Simulation summary

Q: What does r2SCAN molecular dynamics give for the recoil ejection of Hf from the surface of HfO2(-111) (monoclinic), bare then modified, O ⟶ 2 F at 3.1 nm⁻² (kick along the outward normal to the Hf atom, which has 4 Hf-O and 3 Hf-F bonds to the surface and lies 1.78 Å below the highest atom, 1.31 nm² cell at 0 K, one trajectory after a recoil of 23.71 eV, the departing fragment being the kicked atoms with any ligands that hung on them, less any that have broken away)?
A: The greatest force pulling the departing fragment back is 7.75 eV/Å and the rise of the departing fragment at the greatest force is 2.11 Å.